We ran r²SCAN with spin–orbit coupling on Na₃CoCr₃S₈ (space group R3̄m, No. 166) and found that its magnetocrystalline anisotropy K is -0.33 MJ/m³ and its magnetic anisotropy energy (MAE) is -0.19 meV per magnetic atom.
We ran r²SCAN with spin–orbit coupling on CrFeCo₂ (space group Imm2, No. 44) and found that its magnetocrystalline anisotropy K is 0.68 MJ/m³ and its magnetic anisotropy energy (MAE) is 0.049 meV per magnetic atom.
When ZrVPt6 (space group P4/mmm) is calculated with r²SCAN with spin–orbit coupling, the magnetocrystalline anisotropy K is 0.31 MJ/m³ and the magnetic anisotropy energy (MAE) is 0.24 meV per magnetic atom.
When LaYMn₄Ge₄ (space group P4/mmm, No. 123) is calculated with r²SCAN with spin–orbit coupling, the magnetocrystalline anisotropy K is 0.54 MJ/m³ and the magnetic anisotropy energy (MAE) is 0.16 meV per magnetic atom.
We ran r²SCAN with spin–orbit coupling on Nb₃Mn₄Al (space group P4/mmm, No. 123) and found that its magnetocrystalline anisotropy K is -0.32 MJ/m³ and its magnetic anisotropy energy (MAE) is -0.12 meV per magnetic atom.
When Fe₆Co (space group C2/m, No. 12) is calculated with r²SCAN with spin–orbit coupling, the magnetocrystalline anisotropy K is 0.070 MJ/m³, the magnetic anisotropy energy (MAE) is 0.0051 meV per magnetic atom, the anisotropy field Ba is 0.070 T, the magnetic hardness parameter κ is 0.12 and the theoretical limit of the magnetic energy product (BH)_max is 137 kJ/m³.
We ran r²SCAN with spin–orbit coupling on Ba3Fe2IrO9 (space group P63mc) and found that its magnetocrystalline anisotropy K is 3.20 MJ/m³ and its magnetic anisotropy energy (MAE) is 1.4 meV per magnetic atom.
When Mn₅FeCo₄ (space group P4/mmm, No. 123) is calculated with r²SCAN with spin–orbit coupling, the magnetocrystalline anisotropy K is -0.16 MJ/m³ and the magnetic anisotropy energy (MAE) is -0.012 meV per magnetic atom.
We ran r²SCAN with spin–orbit coupling on Ni₂Pt₈Zn (space group C2/m, No. 12) and found that its magnetocrystalline anisotropy K is 3.56 MJ/m³, its magnetic anisotropy energy (MAE) is 1.8 meV per magnetic atom, its anisotropy field Ba is 34 T, its magnetic hardness parameter κ is 7.92 and its theoretical limit of the magnetic energy product (BH)_max is 14 kJ/m³.
We ran r²SCAN with spin–orbit coupling on CrAsS (space group Pca2₁, No. 29) and found that its magnetocrystalline anisotropy K is 0.028 MJ/m³ and its magnetic anisotropy energy (MAE) is 0.0091 meV per magnetic atom.
When FeIrSe₄ (space group P2₁/c, No. 14) is calculated with r²SCAN with spin–orbit coupling, the magnetocrystalline anisotropy K is 0.36 MJ/m³ and the magnetic anisotropy energy (MAE) is 0.25 meV per magnetic atom.
When YTiAs (space group I4/mmm, No. 139) is calculated with r²SCAN with spin–orbit coupling, the magnetocrystalline anisotropy K is 0.019 MJ/m³ and the magnetic anisotropy energy (MAE) is 0.0072 meV per magnetic atom.
When FeCo₆ (space group R3̄m, No. 166) is calculated with r²SCAN with spin–orbit coupling, the magnetocrystalline anisotropy K is -0.056 MJ/m³ and the magnetic anisotropy energy (MAE) is -0.0039 meV per magnetic atom.
When Ca5MnO6 (space group C2/m) is calculated with r²SCAN with spin–orbit coupling, the magnetocrystalline anisotropy K is 0.00 MJ/m³ and the magnetic anisotropy energy (MAE) is 0.00 meV per magnetic atom.
We ran r²SCAN with spin–orbit coupling on KCmS4 (space group P4/nbm) and found that its magnetocrystalline anisotropy K is 1.21 MJ/m³ and its magnetic anisotropy energy (MAE) is 1.1 meV per magnetic atom.
We ran r²SCAN with spin–orbit coupling on FePdAu (space group C2/m, No. 12) and found that its magnetocrystalline anisotropy K is 0.43 MJ/m³, its magnetic anisotropy energy (MAE) is 0.12 meV per magnetic atom, its anisotropy field Ba is 1.2 T, its magnetic hardness parameter κ is 0.80 and its theoretical limit of the magnetic energy product (BH)_max is 169 kJ/m³.